{"formula": "ZrIr", "sg": "Cmcm, orthorhombic", "xc": "r2SCAN", "E_ad of H using r²SCAN [eV]": -1.03, "hydrogen adsorption energy minus sulfur adsorption energy with the r2SCAN meta-GGA functional [eV]": 1.63}
{"formula": "Hf3Pd3Al2", "sg": "C2/m", "case": "(001) surface, slab: large", "xc": "r2SCAN", "E_ad of H using r²SCAN [eV]": -0.53, "E_ad of N using r²SCAN [eV]": -2.20, "hydrogen adsorption energy minus nitrogen adsorption energy with the r2SCAN meta-GGA functional [eV]": 1.67}